Computed values

- amorphous In-Zn oxide (In:Zn = 1:3), Zn atom (neighbours O at 1.94, 1.96 and 2.00 Å; H at 1.62 Å; nearest metal Zn at 3.11 Å; 1.62 Å from the defect) at interstitial H (charge -1; as H on metal; nearest metals Zn at 1.6 Å, Zn at 1.9 Å, In at 2.2 Å, Zn at 3.0 Å and Zn at 3.1 Å): r²SCAN (remark: such values missed their lab check; a learned potential made the glass; usually not the lowest form at this charge) ⁶⁷Zn quadrupole coupling constant (C_Q) -7.0 MHz, EFG asymmetry parameter η 0.87
- amorphous ternary oxide containing indium and zinc in a mole ratio of 1 to 2, Zn atom (bonded to 5 O at 1.94 to 2.32 Å), defect-free, quenched sample 5: r²SCAN (remark: such values missed their lab check; a learned potential made the glass) ⁶⁷Zn quadrupole coupling constant (C_Q) 27.2 MHz, EFG asymmetry parameter η 0.39